crystal; space group; case; theory; remark; result; lab value
Zn₂SnSiSb₂P₂; P1; -; MS-B86bl; -; ΔEf -0.07 eV/atom; -
Ta₅Cr; P4/mmm; -; DFT (r2SCAN); -; "volumetric mass density 15.63 g/cc; mean distance to the closest neighbouring atom 2.771 Å; lattice constant a 3.208 Å; c-axis length 9.879 Å; average distance from the Cr site to its 8 nearest neighbors 2.711 Å"; -
Sc₆Pd₄AlIn; I4/mmm; -; PET-OMat-S (machine-learned potential); -; ΔEf -0.74 eV/atom; -
V₂PtS₂Se₄; P3m1; -; DFT (LDA); -; calculated Eg 0.00 eV; -
ScAg3As2O8; C2/m; -; DFT-PBEsol; doubtful: two programs disagree under PBEsol; "speed of sound (shear waves, polycrystal) 1.784 km s⁻¹; Debye temperature from elastic constants 255.3 K"; -
A15 Cr₃Ge; -; -; PBEsol+DMFT; -; calculated Eg 0.00 eV; band gap 0 eV (A15, a metal, no gap)
In4PAsSb2; Pmm2; at 6 GPa; DFT-PBEsol; doubtful: the gap is so narrow that the bands may be crossed or inverted; calculated minimum direct band gap 0.090 eV; -
Al₂Y; I4/mmm; fixed Mg₂Y cell; hybrid DFT (HSE06); -; calculated Eg 0.00 eV; unstrained Al2Y (Fd-3m): band gap 0 eV (a metal, no gap)
Na₂Pt₃Te₄; Fmmm; -; DFT-PBEsol; -; atomic volume 25.7 Å³/atom; -
CsMgAgTe2; Cmme; -; r2SCAN+D3(BJ); doubtful; hole effective mass (harmonic mean over directions) 0.730 m_e; -
GaAl₂As₃; I-4m2; biaxially strained by -2.4% in the (110) plane; DFT-PBEsol; -; atomic volume 22.3 Å³/atom; -
LiYS₂; P-3m1; -; DFT (LDA); -; electron band mass 0.57 m_e; -